| formula | symmetry | system | theory | remark | result |
|---|---|---|---|---|---|
| orthorhombic TiSi | No. 62 | phosphorus trapped by the titanium vacancy, P coordinated by 2 Si and 6 Ti, one Si atom displaced from its own site onto the Ti sublattice | DFT (r2SCAN) | - | nearest P–Si separation 2.41 Å; nearest P–Ti separation 2.49 Å; P–vacancy distance (vacancy on the nearest ideal Si site) 0.06 Å |
| a shorted capacitor of polar (Pca21) ZrO2 (001) between Ti-ended TiN(111) electrodes | - | 8 cation planes thick, rock-salt TiN strained to fit the film, abrupt single-domain model, polarization counted from cubic fluorite, with 1/2 F added for each outermost cation at its top interface, polarized toward the top interface | RPBE on r2SCAN+rVV10 geometries | the same calculation in HSE06 missed its lab check | E$_C$ − E$_F$ at the interface that the polarisation points away from 0.75 eV; electron barrier height for polarization directed toward the interface 0.74 eV; p-type Schottky barrier with polarisation pointing away from the interface 3.22 eV; hole SBH at the interface on the head side of the polarization vector 3.23 eV |
| MgZnSe2 | P-4m2 | interstitial Ti, an ordered alloy | r2SCAN+rVV10 with HSE06 band edges | a lower state may be missing; less sure for a partly filled d or f shell; a charge may not be stable; an unsure finite-size correction; the host's gap may be too narrow | transition level ε(+4/+3) measured from the VBM 0.26 eV; transition level ε(+4/+3) measured down from the CBM 2.69 eV |
| elementary step SiH$_3$CH$_3$* → CH$_3$* + SiH$_3$* over Si/Ti-terminated C54-TiSi$_2$(131) with lattice axes ordered a < b < c | - | - | rev-vdW-DF2 | this method missed its lab check; a lower path, on which other bonds change too, may exist | E$_a$ from the adsorbed reactant 1.13 eV; transition-state energy relative to the gas-phase reactant -0.05 eV |